When a neutral W vacancy (VW) (next to 4 Mo, 4 Ni and 4 W) in tetragonal Mo3 Ni2 W3 [No. 99] (supercell size: 32 atoms) is calculated with mBEEF, the DOS near EF (about ±0.4 eV) is 0.879 states/eV per atom.
We ran r²SCAN+SOC on a neutral In vacancy (VIn) (4-fold site) in trigonal Au3 Cu1 In2 Sn3 [No. 156] (supercell size: 36 atoms) and found that its DOS near EF (about ±0.4 eV) is 0.355 states/eV per atom.
We ran hybrid DFT (HSE06) on a neutral C interstitial in Ba2PtCuSb2 [P-6m2] (24-atom cell) and found that its DOS near EF (about ±0.4 eV) is 0.249 states/eV per atom.
We ran DFT (PBEsol) on tetragonal Ag2 Ga1 Ge1 Te4 [No. 82] and found that its DOS near EF (about ±0.4 eV) is 0.314 states/eV per atom.